First-principles data

r²SCAN predicts that a Ga atom (bonded to 4 O; 2.85 Å from the defect) at an O vacancy with one H 3.7 Å away (charge -1; as H on metal; the missing O was bonded to 1 In and 2 Ga; the metals nearest to the vacant site are In at 1.5 Å, In at 2.0 Å, In at 2.4 Å, In at 3.3 Å and Ga at 3.3 Å) in In-Ga-O in the amorphous phase (In:Ga at. ratio 1:1) (remark: not checked against measurements; a learned potential made the glass; it may ionize in a larger cell; metals trap two of the electrons, and in HSE06 such forms are almost never as stable as charge +1; without the cell's charged background, about 0.2 eV higher per unit of positive charge; with the core hole its sign may differ) has an initial-state chemical shift of the Ga 1s binding energy from its mean in the defect-free film of 0.44 eV and a Ga 1s BE shift (initial state only, same atom, defective minus pristine) of 0.02 eV.
r²SCAN gives a Ga atom (neighbours O at 1.80, 1.80, 1.82 and 1.90 Å; nearest metal Ga at 2.82 Å; 3.75 Å from the defect) at an O vacancy (charge +2; the missing O was bonded to 4 Ga; nearest metals Ga at 2.2 Å, Ga at 2.3 Å, Ga at 3.1 Å, Ga at 3.1 Å and Ga at 3.1 Å) in In-Ga-O in the amorphous phase (In:Ga at. ratio 1:5) (remark: not checked against measurements; a learned potential made the glass; includes a lasting rearrangement of the glass; without the cell's charged background, about 0.2 eV higher per unit of positive charge; with the core hole its sign may differ) an initial-state chemical shift of the Ga 1s binding energy from its mean in the defect-free film of -0.63 eV and a Ga 1s BE shift (initial state only, same atom, defective minus pristine) of -0.51 eV.
r²SCAN predicts that a Ga atom (bonded to 4 O; 3.01 Å from the defect) at an O vacancy with one H 3.9 Å away (charge -1; as H on metal; the missing O was bonded to 2 Ga and 2 Zn; the metals nearest to the vacant site are Ga at 1.4 Å, Ga at 1.7 Å, Ga at 2.1 Å, Ga at 3.0 Å and Ga at 3.6 Å) in Ga-Zn-O in the amorphous phase (Ga:Zn at. ratio 5:1) (remark: not checked against measurements; a learned potential made the glass; metals trap two of the electrons; without the cell's charged background, about 0.2 eV higher per unit of positive charge; with the core hole its sign may differ) has an initial-state chemical shift of the Ga 1s binding energy from its mean in the defect-free film of 0.31 eV and a Ga 1s BE shift (initial state only, same atom, defective minus pristine) of -0.08 eV.
r²SCAN gives a Ga atom (bonded to 4 O; 3.59 Å from the defect) at interstitial H (charge -1; as H on metal; nearest metals Ga at 1.5 Å, Ga at 2.6 Å, Ga at 2.6 Å, In at 2.9 Å and Zn at 3.2 Å) in In-Ga-Zn oxide (amorphous, 1:4:1 metal atomic ratio) (remark: not checked against measurements; a learned potential made the glass; usually not the lowest form at this charge; includes a lasting rearrangement of the glass; without the cell's charged background, about 0.2 eV higher per unit of positive charge; with the core hole its sign may differ) an initial-state chemical shift of the Ga 1s binding energy from its mean in the defect-free film of 0.14 eV and a Ga 1s BE shift (initial state only, same atom, defective minus pristine) of 0.06 eV.
r²SCAN predicts that a Ga atom (bonded to 5 O; 3.35 Å from the defect) at interstitial H (charge +1; as a hydroxyl; nearest metals Ga at 2.4 Å, Zn at 2.5 Å, Ga at 3.2 Å, Ga at 3.3 Å and In at 3.4 Å) in amorphous InGaZnO4 (cooled at 270 K/ps) (remark: not checked against measurements; a learned potential made the glass; without the cell's charged background, about 0.2 eV higher per unit of positive charge; with the core hole its sign may differ) has an initial-state chemical shift of the Ga 1s binding energy from its mean in the defect-free film of 0.02 eV and a Ga 1s BE shift (initial state only, same atom, defective minus pristine) of 0.06 eV.
r²SCAN predicts that a Ga atom (bonded to 5 O; 2.36 Å from the defect) at interstitial H (charge -1; as a hydroxyl; nearest metals Ga at 2.4 Å, In at 2.8 Å, Ga at 2.9 Å, Ga at 3.1 Å and Ga at 3.4 Å) in In-Ga-O in the amorphous phase (In:Ga at. ratio 1:2) (remark: not checked against measurements; a learned potential made the glass; metals trap two of the electrons, and in HSE06 such forms are almost never as stable as charge +1; without the cell's charged background, about 0.2 eV higher per unit of positive charge; with the core hole its sign may differ) has an initial-state chemical shift of the Ga 1s binding energy from its mean in the defect-free film of 0.10 eV and a Ga 1s BE shift (initial state only, same atom, defective minus pristine) of 0.07 eV.
r²SCAN predicts that a Ga atom (with a share of the trapped electrons; neighbours O at 1.99, 2.05, 2.06 and 2.18 Å; nearest metal Ga at 2.64 Å; 1.58 Å from the defect) at an O vacancy with one H 2.1 Å away (charge -1; as H on metal; the missing O was bonded to 2 Ga and 1 Zn; the metals nearest to the vacant site are Ga at 1.6 Å, Zn at 1.9 Å, Ga at 1.9 Å, Ga at 2.7 Å and Zn at 3.4 Å) in In-Ga-Zn oxide (amorphous, 2:1:1 metal atomic ratio) (remark: not checked against measurements; a learned potential made the glass; it may ionize in a larger cell; metals trap two of the electrons, and in HSE06 such forms are almost never as stable as charge +1; without the cell's charged background, about 0.2 eV higher per unit of positive charge; with the core hole its sign may differ) has an initial-state chemical shift of the Ga 1s binding energy from its mean in the defect-free film of 0.36 eV and a Ga 1s BE shift (initial state only, same atom, defective minus pristine) of 0.10 eV.
r²SCAN predicts that a Ga atom (bonded to 5 O; 3.07 Å from the defect) at an O vacancy (charge +2; the missing O was bonded to 1 In and 2 Ga; nearest metals Ga at 2.0 Å, In at 2.0 Å, Ga at 3.0 Å, Ga at 3.1 Å and Ga at 3.5 Å) in amorphous In-Ga-Zn oxide (In:Ga:Zn = 2:3:1) (remark: not checked against measurements; a learned potential made the glass; without the cell's charged background, about 0.2 eV higher per unit of positive charge; with the core hole its sign may differ) has an initial-state chemical shift of the Ga 1s binding energy from its mean in the defect-free film of 0.32 eV and a Ga 1s BE shift (initial state only, same atom, defective minus pristine) of -0.01 eV.
r²SCAN predicts that a Ga atom (bonded to 4 O; to 5 O without the defect; 2.25 Å from the defect) at an O vacancy (charge +2; the missing O was bonded to 3 Ga; nearest metals Ga at 2.3 Å, Ga at 2.4 Å, Ga at 2.7 Å, Zn at 2.9 Å and Ga at 3.1 Å) in amorphous Ga-Zn oxide (Ga:Zn = 2:1) (remark: not checked against measurements; a learned potential made the glass; includes a lasting rearrangement of the glass; without the cell's charged background, about 0.2 eV higher per unit of positive charge; with the core hole its sign may differ) has an initial-state chemical shift of the Ga 1s binding energy from its mean in the defect-free film of 0.36 eV and a Ga 1s BE shift (initial state only, same atom, defective minus pristine) of 0.52 eV.
r²SCAN gives a Ga atom (bonded to 4 O; 3.19 Å from the defect) at an O vacancy (charge +2; the missing O was bonded to 2 Ga and 1 Zn; nearest metals Ga at 2.0 Å, Ga at 2.1 Å, Zn at 2.1 Å, Ga at 2.2 Å and Ga at 3.2 Å) in amorphous Ga-Zn oxide (Ga:Zn = 1:1) (remark: not checked against measurements; a learned potential made the glass; includes a lasting rearrangement of the glass; without the cell's charged background, about 0.2 eV higher per unit of positive charge; with the core hole its sign may differ) an initial-state chemical shift of the Ga 1s binding energy from its mean in the defect-free film of 0.24 eV and a Ga 1s BE shift (initial state only, same atom, defective minus pristine) of 0.17 eV.
r²SCAN predicts that a Ga atom (bonded to 4 O; 2.36 Å from the defect) at interstitial H (charge +1; as a hydroxyl; nearest metals Ga at 2.4 Å, Ga at 2.6 Å, Ga at 2.6 Å, In at 2.6 Å and In at 2.9 Å) in In-Ga-Zn oxide (amorphous, 3:2:1 metal atomic ratio) (remark: not checked against measurements; a learned potential made the glass; without the cell's charged background, about 0.2 eV higher per unit of positive charge; with the core hole its sign may differ) has an initial-state chemical shift of the Ga 1s binding energy from its mean in the defect-free film of 0.30 eV and a Ga 1s BE shift (initial state only, same atom, defective minus pristine) of 0.09 eV.
r²SCAN gives a Ga atom (bonded to 5 O; 3.95 Å from the defect) at interstitial H (charge -1; as H on metal; nearest metals Zn at 1.6 Å, Ga at 1.8 Å, Ga at 2.6 Å, Ga at 3.2 Å and In at 3.2 Å) in In-Ga-Zn oxide (amorphous, 1:2:1 metal atomic ratio) (remark: not checked against measurements; a learned potential made the glass; usually not the lowest form at this charge; includes a lasting rearrangement of the glass; without the cell's charged background, about 0.2 eV higher per unit of positive charge; with the core hole its sign may differ) an initial-state chemical shift of the Ga 1s binding energy from its mean in the defect-free film of -0.11 eV and a Ga 1s BE shift (initial state only, same atom, defective minus pristine) of -0.13 eV.
r²SCAN gives a Ga atom (with a share of the trapped electrons; neighbours O at 1.91 and 1.93 Å; nearest metal Zn at 2.57 Å; 2.3 Å from the defect) at an O vacancy holding one H (charge -1; as H on metal; the missing O was bonded to 1 Ga and 3 Zn; nearest metals Zn at 1.8 Å, Zn at 1.9 Å, Ga at 2.3 Å, Zn at 2.4 Å and Zn at 3.3 Å) in amorphous Ga-Zn oxide (Ga:Zn = 1:2) (remark: not checked against measurements; a learned potential made the glass; metals trap two of the electrons, and in HSE06 such forms are almost never as stable as charge +1; includes a lasting rearrangement of the glass; without the cell's charged background, about 0.2 eV higher per unit of positive charge; with the core hole its sign may differ) an initial-state chemical shift of the Ga 1s binding energy from its mean in the defect-free film of 0.53 eV and a Ga 1s BE shift (initial state only, same atom, defective minus pristine) of 0.58 eV.